Calculations on a 4-monolayer-thick MoSe$_2$ film stacked AbA/BcB/AbA/BcB from bottom to top (site letters run upward, anions uppercase, doped between two symmetric gate electrodes, Fermi statistics at 300 K, nuclei fixed, step = V$_{above}$ − V$_{below}$ with each vacuum potential extrapolated to mid-height between the outermost atoms) with r2SCAN+rVV10 (remark: this method missed its lab check) yield an out-of-plane potential step at electron sheet concentration n$_s$ = 3×10¹³ cm⁻² of -20.8 mV.
With DFT (LDA), we obtain for a 3-layer stack of H-MoTe2 in AbA BcB CaC stacking (site letters run upward, anions uppercase, doped between two symmetric gate electrodes, Fermi statistics at 300 K, nuclei fixed, step = V$_{above}$ − V$_{below}$ with each vacuum potential extrapolated to mid-height between the outermost atoms) (remark: the same calculation in r2SCAN+rVV10 missed its lab check) an out-of-plane potential step at electron sheet concentration n$_s$ = 3×10¹³ cm⁻² of -68.6 mV.